| compound | symmetry | case | method | ΔE_f [eV] |
|---|---|---|---|---|
| LiCl | Immm | Li_i⁰ center, Cl-rich chemical potentials, 32 atoms per supercell, biaxial ε_∥ = +1.6% in (110) | DFT (PBEsol) | 6.60 |